At the r2SCAN level, tetragonal TiV4Mo3 intermetallic [P4/mmm, No. 123] shows a site moments (Ti) of 0.52 μB and a site moments (V) of 0.48 μB.
At the r2SCAN level, cubic barium hafnium tin oxide (Ba2HfSnO6) [Fm-3m, No. 225] shows an electron density of states mass of 0.39 m_e, an effective density of conduction states at 300 K of 6.2e+18 per cm³, a distance to the next conduction band of 0.53 eV, a hole mass of 2.0 m_e, a hole density of states mass of 6.7 m_e and an effective density of valence states at 300 K of 4.4e+20 per cm³.
According to r2SCAN, orthorhombic scandium manganese silicide (Sc2MnSi) [Amm2, No. 38] has a colour CIELAB (L*) of 78, a colour CIELAB (a*) of -2, a colour CIELAB (b*) of 7 and a colour CIELAB (C*) of 7.
At the r2SCAN shifted to the HSE06 gap level, tetragonal strontium protactinium plutonium oxide (SrPa2PuO8) [I-4m2, No. 119] shows an onset of direct absorption at 1 per μm of 3.37 eV, a calculated onset above band gap of 0.61 eV, an onset of direct absorption at 10 per μm of 4.45 eV, a direct absorption at 589 nm of 0.00 per μm and an efficiency of an ideal solar cell 0.5 μm thick by direct absorption of 1.7 %.
At the r2SCAN+U level, monoclinic K2VF5·H2O [C2/c, No. 15] shows a gap slope with pressure of -15.1 meV/GPa, a calculated gap slope with log volume of 0.44 eV, a calculated least direct gap slope with log volume of 0.44 eV, a log moment slope with log volume of 0.01 and a hydrostatic bulk modulus of 28.9 GPa.
According to r2SCAN, orthorhombic Rb2ZnGe2O6 [C222_1, No. 20] has an energy above hull of 0.0 meV/atom, a cohesive energy of 4.43 eV/atom and a density of 4.44 g/cm³.
At the r2SCAN with spin–orbit coupling level, CoRu3 [P63/mmc] shows an orbital moments (spins along c, Co) of 0.056 μB and an orbital moments (spins along [210], Co) of 0.048 μB.
According to r2SCAN, orthorhombic barium cerium neptunium nitride (BaCe2NpN5) [Immm, No. 71] has a field gradient Vzz (Ba) of 12.6 ×10²¹ V/m², a field gradient's asymmetry (Ba) of 0.28, a quadrupole coupling size (Ba) of 71.9 MHz and a highest NQR line (Ba) of 36.4 MHz.